Simulation summary

compound	method	remark	result
Rh$_{2}$P(110) (Fm-3m) grown on Rh(110) (Fm-3m)	r2SCAN+rVV10	-	work of separation 4.27 J m⁻²; shortest interatomic distance across the interface 2.15 Å; Φ(Rh$_{2}$P) − Φ(Rh) 0.354 eV
P21/m HfSe3(001) on Ibam SiSe2(110)	r2SCAN+rVV10	-	work of separation 0.188 J m⁻²; shortest interatomic distance across the interface 3.46 Å; dipole-induced potential shift at the interface 0.00670 eV
KMgH$_{3}$(100) (Pm-3m) grown on MoSe$_{2}$(0001) (P6$_{3}$/mmc)	r2SCAN+rVV10	-	work of separation 0.225 J m⁻²; shortest interatomic distance across the interface 3.18 Å; dipole-induced potential shift at the interface -0.755 eV
P4/mmm FeNi(001) on Fm-3m Cu(100), fit 4	r2SCAN+rVV10	-	work of separation 3.57 J m⁻²; shortest interatomic distance across the interface 2.35 Å; Φ(FeNi) − Φ(Cu) 0.196 eV
PbS(110) (Fm-3m) grown on Al$_{2}$Ge$_{2}$O$_{7}$(11-1) (C2/c)	r2SCAN+rVV10	-	work of separation 0.453 J m⁻²; shortest interatomic distance across the interface 2.30 Å; dipole-induced potential shift at the interface -0.878 eV
Pnma P2O5(100) on Fm-3m RbI(100)	r2SCAN+rVV10	-	work of separation 0.122 J m⁻²; shortest interatomic distance across the interface 2.93 Å; dipole-induced potential shift at the interface 0.0314 eV
ZnO(10-10) (P6$_{3}$mc) grown on KCuO$_{2}$(110) (Cmcm)	r2SCAN+rVV10	-	work of separation 0.908 J m⁻²; shortest interatomic distance across the interface 2.12 Å; dipole-induced potential shift at the interface 3.28 eV
Nb(110) (Im-3m) grown on Hf(0001) (P6$_{3}$/mmc)	r2SCAN+rVV10	-	work of separation 4.16 J m⁻²; shortest interatomic distance across the interface 2.75 Å; Φ(Nb) − Φ(Hf) 0.125 eV
LaNi$_{2}$(110) (Fd-3m) grown on YAg(110) (Pm-3m)	r2SCAN+rVV10	-	work of separation 2.60 J m⁻²; shortest interatomic distance across the interface 2.60 Å; Φ(LaNi$_{2}$) − Φ(YAg) -0.676 eV
AgGaTe$_{2}$(103) (I-42d) grown on BaTiSi$_{3}$O$_{9}$(0001) (P-6c2)	r2SCAN+rVV10	-	work of separation 0.855 J m⁻²; shortest interatomic distance across the interface 1.78 Å; dipole-induced potential shift at the interface 0.533 eV
MgCu$_{2}$(111) (Fd-3m) grown on Ru(0001) (P6$_{3}$/mmc)	r2SCAN+rVV10	-	work of separation 4.26 J m⁻²; shortest interatomic distance across the interface 2.57 Å; Φ(MgCu$_{2}$) − Φ(Ru) -0.374 eV
Mg$_{2}$Sn(110) (Fm-3m) grown on TbN(100) (Fm-3m), lattice match 2	r2SCAN+rVV10	-	work of separation 0.856 J m⁻²; shortest interatomic distance across the interface 2.18 Å; dipole-induced potential shift at the interface 1.12 eV
Tm(10-10) (P6$_{3}$/mmc) grown on PrSF(001) (P4/nmm)	r2SCAN+rVV10	this method failed a lab check: work of separation	work of separation 1.58 J m⁻²
Fm-3m NaBr(100) on C2/m Y2Si2O7(110)	r2SCAN+rVV10	-	work of separation 0.504 J m⁻²; shortest interatomic distance across the interface 2.32 Å; dipole-induced potential shift at the interface -0.306 eV
PrHg(100) (Pm-3m) grown on PbS(100) (Fm-3m)	r2SCAN+rVV10	this method failed a lab check: work of separation	work of separation 1.85 J m⁻²
Fm-3m Ca(100) on Im-3m Ta(110)	r2SCAN+rVV10	-	work of separation 1.95 J m⁻²; shortest interatomic distance across the interface 3.06 Å; Φ(Ca) − Φ(Ta) -2.12 eV
PtAs$_{2}$(110) (Pa-3) grown on BeS(110) (F-43m)	r2SCAN+rVV10	-	work of separation 0.681 J m⁻²; shortest interatomic distance across the interface 2.24 Å; dipole-induced potential shift at the interface -0.129 eV
Ga$_{2}$O$_{3}$(01-12) (R-3c) grown on BiGaO$_{3}$(001) (Pcca)	r2SCAN+rVV10	-	work of separation 1.53 J m⁻²; shortest interatomic distance across the interface 1.82 Å; dipole-induced potential shift at the interface -1.62 eV
MgWO$_{4}$(11-1) (P2/c) grown on HgCdTe$_{2}$(001) (P-4m2) [zincblende (100)]	r2SCAN+rVV10	-	work of separation 0.330 J m⁻²; shortest interatomic distance across the interface 2.65 Å; dipole-induced potential shift at the interface 0.161 eV
PtAs$_{2}$(100) (Pa-3) grown on InGaAs$_{2}$(001) (P-4m2) [zincblende (100)]	r2SCAN+rVV10	-	work of separation 1.18 J m⁻²; shortest interatomic distance across the interface 2.48 Å; dipole-induced potential shift at the interface 1.55 eV
Bi$_{2}$MgO$_{6}$(110) (P4$_{2}$/mnm) grown on AlAs(110) (F-43m)	r2SCAN+rVV10	-	work of separation 4.56 J m⁻²; shortest interatomic distance across the interface 1.72 Å; dipole-induced potential shift at the interface 1.90 eV
MoS$_{2}$(0001) (R3m) grown on Ge(100) (Fd-3m), lattice match 2	r2SCAN+rVV10	-	work of separation 0.440 J m⁻²; shortest interatomic distance across the interface 2.62 Å; dipole-induced potential shift at the interface 0.347 eV
Be(10-10) (P6$_{3}$/mmc) grown on TiSi(001) (Pnma), lattice match 3	r2SCAN+rVV10	-	work of separation 3.31 J m⁻²; shortest interatomic distance across the interface 2.13 Å; Φ(Be) − Φ(TiSi) 0.680 eV
Ag(110) (Fm-3m) grown on LaTaO$_{4}$(100) (P2$_{1}$/c)	r2SCAN+rVV10	this method failed a lab check: work of separation	work of separation 0.907 J m⁻²
BaAgP(10-12) (P6$_{3}$/mmc) grown on Cu$_{2}$HgSiTe$_{4}$(110) (I-42m), lattice match 2	r2SCAN+rVV10	-	work of separation 1.11 J m⁻²; shortest interatomic distance across the interface 2.20 Å; dipole-induced potential shift at the interface -2.03 eV
GaAs(110) (F-43m) grown on NiFe$_{2}$O$_{4}$(100) (Imma) [spinel (110)]	r2SCAN+rVV10	-	work of separation 1.36 J m⁻²; shortest interatomic distance across the interface 1.92 Å; dipole-induced potential shift at the interface -0.207 eV
Rh$_{2}$P(111) (Fm-3m) grown on WC(10-10) (P-6m2)	r2SCAN+rVV10	-	work of separation 3.59 J m⁻²; shortest interatomic distance across the interface 2.04 Å; Φ(Rh$_{2}$P) − Φ(WC) -0.714 eV
YGe$_{3}$(010) (Cmcm) grown on Ru(0001) (P6$_{3}$/mmc), lattice match 2	r2SCAN+rVV10	-	work of separation 4.21 J m⁻²; shortest interatomic distance across the interface 2.48 Å; Φ(YGe$_{3}$) − Φ(Ru) -0.161 eV
Mg(10-10) (P6$_{3}$/mmc) grown on ZrTe$_{2}$(0001) (P-3m1)	r2SCAN+rVV10	-	work of separation 0.779 J m⁻²; shortest interatomic distance across the interface 2.77 Å; Φ(Mg) − Φ(ZrTe$_{2}$) -1.29 eV
IrGe$_{4}$(0001) (P3$_{1}$21) grown on YMg(111) (Pm-3m)	r2SCAN+rVV10	-	work of separation 3.36 J m⁻²; shortest interatomic distance across the interface 2.62 Å; Φ(IrGe$_{4}$) − Φ(YMg) 1.81 eV
I4/mmm MoSi2(001) on Fm-3m Cu(100), fit 4	r2SCAN+rVV10	-	work of separation 3.28 J m⁻²; shortest interatomic distance across the interface 2.23 Å; Φ(MoSi$_{2}$) − Φ(Cu) 0.0258 eV
ZrS$_{3}$(001) (P2$_{1}$/m) grown on Mg$_{2}$Ge(110) (Fm-3m)	r2SCAN+rVV10	-	work of separation 0.815 J m⁻²; shortest interatomic distance across the interface 2.47 Å; dipole-induced potential shift at the interface 1.28 eV